Computed values

Sr₃AsSb (Pm3̄m) (at 2 GPa) was studied in BLYP, where its volume equals 38.9 Å³/atom.
La₃Y₃TaNbO₁₄ (P1) was studied in PBEsol, where its volume equals 13.7 Å³/atom.
AuCuAl₂O₄ (P6̄m2) was studied in SevenNet-l3i5 (machine-learned potential), where its volume equals 10.9 Å³/atom.
Pb₂SnTiO₆ (I4/m) (-2% biaxial strain in the (100) plane) was studied in PET-MAD-S 1.6 (machine-learned potential), where its volume equals 12.6 Å³/atom.